DFT results

Compound; Symmetry; Theory; Elastic shear modulus [GPa]; Modulus of elasticity in tension [GPa]
In4HgTe3; P2/c; r²SCAN; 11; 30